First-principles data

When the reaction O-H* + HfCl4 → O-HfCl3* + HCl at a full inhibitor layer of trimethoxy(propyl)silane (bound by Si(nPr)(OMe)3 + H* → SiC5H13O2* + CH4O; 2.8 per nm²) on amorphous SiO$_2$ film surface with an areal OH density of 4.1/nm² (1.45 nm² surface unit cell, gas-phase pressure of 10 Pa) is calculated with transition-state theory on r2SCAN+rVV10 (remark: not checked against measurements; an unconfirmed saddle; one patch of a glass that a learned potential made; the slab has a lower form; with estimated vibrations), the Arrhenius activation energy of the reaction from the adsorbed state (250 °C) is 1.01 eV, the log10 of the prefactor of the reaction from the adsorbed state in s⁻¹ (250 °C) is 13.1, the log10 of the rate constant of the reaction from the adsorbed state in s⁻¹ (250 °C) is 3.4, the log10 of the reverse rate constant in s⁻¹ (250 °C) is 10.0 and the log10 of the reaction probability per collision (250 °C) is -6.5.